When Cr2B [I4/mcm] is calculated with LDA (VWN), the density of states within about 0.2 eV of the Fermi level is 0.898 states/eV per atom.